{"compound": "MgScB4", "space_group": "Pmmm", "method": "SCAN", "density of states within about 0.2 eV of the Fermi level [states/eV per atom]": 0.181}
{"compound": "hexagonal platinum palladium silicide PtPdSi", "space_group": "P-62m", "system": "-1% biaxial strain in the (0001) plane", "method": "r2SCAN+SOC", "density of states within about 0.2 eV of the Fermi level [states/eV per atom]": 0.178, "energy relative to the unstrained cell [meV/atom]": 2.320, "mean in-plane stress, positive in tension [GPa]": -2.613}
{"compound": "trigonal In4N3Sb", "space_group": "P3m1", "method": "DFT (PBEsol)", "density of states within about 0.2 eV of the Fermi level [states/eV per atom]": 0.207}
{"compound": "orthorhombic iron ruthenium nickel boride Fe2RuNiB2", "space_group": "Fmm2", "method": "revPBE", "density of states within about 0.2 eV of the Fermi level [states/eV per atom]": 0.792, "spin polarisation near the Fermi level [%]": -29.24, "largest spin moment on one atom [μB]": 2.125}
{"compound": "orthorhombic platinum silicide", "method": "rSCAN", "density of states within about 0.2 eV of the Fermi level [states/eV per atom]": 0.218}
{"compound": "tetragonal hafnium nickel germanide HfNiGe", "space_group": "P4/nmm", "system": "on the lattice of PdNiGe", "method": "TPSS", "density of states within about 0.2 eV of the Fermi level [states/eV per atom]": 0.436}
{"compound": "ZrNi", "space_group": "Pnma", "system": "on the lattice of YNi", "method": "DFT (PBEsol)", "density of states within about 0.2 eV of the Fermi level [states/eV per atom]": 1.016}
{"compound": "trigonal Pt3Se4Te2", "space_group": "P3m1", "system": "+2% biaxial strain in the (0001) plane", "method": "r2SCAN+rVV10", "density of states within about 0.2 eV of the Fermi level [states/eV per atom]": 0.294}
{"compound": "tetragonal intermetallic NiInCu", "space_group": "I4mm", "system": "at 3 GPa", "method": "DFT (PBEsol)", "density of states within about 0.2 eV of the Fermi level [states/eV per atom]": 0.468, "mean Fermi velocity [10⁵ m/s]": 7.080}
{"compound": "trigonal TiMoCN", "space_group": "P3m1", "system": "on the lattice of ZrMoCN", "method": "r2SCAN meta-GGA", "density of states within about 0.2 eV of the Fermi level [states/eV per atom]": 0.542, "mean Fermi velocity [10⁵ m/s]": 2.739}
{"compound": "VZrS2Te2", "space_group": "P-6m2", "system": "on the lattice of WZrS2Te2", "method": "rVV10", "density of states within about 0.2 eV of the Fermi level [states/eV per atom]": 0.853, "spin polarisation near the Fermi level [%]": -22.35, "largest spin moment on one atom [μB]": 0.732}
{"compound": "orthorhombic InGa3N3As", "space_group": "Amm2", "method": "r2SCAN+D3(BJ)-ATM", "density of states within about 0.2 eV of the Fermi level [states/eV per atom]": 0.056}